Within r2SCAN, C15b LaMgNi4 is found to have an energy liberated on incorporation of N2 of 4.86 eV per molecule and a first-step N2 uptake by mass of 2.1 %.